First-principles data

hexagonal La2O3 in P-3m1, Y on La's site next to interstitial H, charge 0, spin 1/2, about Cs symmetry, nucleus: H with 6 O at 2.45 to 2.56 Å and 6 La at 2.72 to 2.77 Å, part of the defect and with the most spin; DFT-HSE06 (remark: this charge is never the stable one); smallest-magnitude principal value of the ¹H hyperfine tensor 1147 MHz; ¹H principal hyperfine coupling constant (intermediate in magnitude) 1149 MHz; ¹H A-tensor principal component of greatest magnitude 1155 MHz